Calculated properties

According to PBEsol, Co/Rh(111) (single adatom, 3% biaxial tensile strain) has an adatom–Rh bond length (shortest) at the most stable site of 2.30 Å, an adatom height at the lowest-energy site, relative to the outermost atom of the clean surface of 1.52 Å, a Bader charge at the most stable site of 0.29 e, an absolute value of the Hirshfeld-projected spin moment on the adatom, most stable site of 2.12 μ_B and an energy in the hcp hollow less that in the fcc hollow of -0.154 eV.